Calculated properties

- ScTiNi4Al2 in P4/mmm: PET-OMat-S (machine-learned potential) elastic constant C44 74.36 GPa, Poisson's ratio (Hill average) 0.329, longitudinal speed of sound in a polycrystal 6.113 km/s, transverse speed of sound in a polycrystal 3.087 km/s, elastic Debye temperature 435.0 K
- ZnVN2 in R-3m: PET-OMAD-S (machine-learned potential) elastic constant C44 29.18 GPa, Poisson's ratio (Hill average) 0.362, longitudinal speed of sound in a polycrystal 7.195 km/s, transverse speed of sound in a polycrystal 3.344 km/s, elastic Debye temperature 537.1 K
- In3Al2P4Sb in R3m: PET-MAD-S 1.6 (machine-learned potential) elastic constant C44 28.23 GPa, Poisson's ratio (Hill average) 0.295, Vickers hardness (empirical estimate) 4.612 GPa, longitudinal speed of sound in a polycrystal 4.970 km/s, transverse speed of sound in a polycrystal 2.678 km/s, elastic Debye temperature 303.9 K
- KNaTeCl6 in P312: PET-OMAD-S (machine-learned potential) elastic constant C44 4.24 GPa, highest zone-centre vibration of the computed cell 272.2 cm⁻¹, Poisson's ratio (Hill average) 0.364, longitudinal speed of sound in a polycrystal 2.421 km/s, transverse speed of sound in a polycrystal 1.120 km/s, elastic Debye temperature 119.5 K